Calculated properties

VZr2HfN4 (space group Pmm2, No. 25), (001)-layered antiferromagnetic order; PBE; magnetization M: 0.00 μ_B/atom
VWO5 (space group Pmn21), spins alternating (001) planes; PBE; magnetization M: 0.00 μ_B/atom
Fe2Y (space group Fd-3m, No. 227); PBE; magnetization M: 0.98 μ_B/atom; vs measured: saturation moment per atom = 0.967 μB (cubic, magnetization)
ReVS2Te2 (space group P-6m2, No. 187); PBE+D3(BJ); magnetization M: 0.14 μ_B/atom
PtCo3SiS2 (space group R-3m), at 20 GPa; PBEsol; magnetization M: 0.21 μ_B/atom
V2Ni3P2O14 (space group P-1); r²SCAN; magnetization M: 0.19 μ_B/atom
NbMn2Ni (space group R-3m); PBE; magnetization M: 0.99 μ_B/atom
CoIrRu (space group P3m1, No. 156), uniaxial [11-20] strain of +2%; PBEsol; magnetization M: 0.00 μ_B/atom